compound	system	functional	remark	thermodynamic transition level ε(0/-1) relative to the 4H-SiC valence band maximum [eV]	0/-1 transition level below the CBM of 4H-SiC [eV]	(0/-1) charge transition level above the a-SiO2 VBM [eV]	EC − Et (0/-1, a-SiO2) [eV]
a C dangling bond (backed by three Si) near the interface of nitrided SiO2 on 4H-SiC(11-20)	0.8 Å into the 4H-SiC from interface 1	HSE06	one site in one model; this method failed its lab check	1.62	1.52	4.15	3.32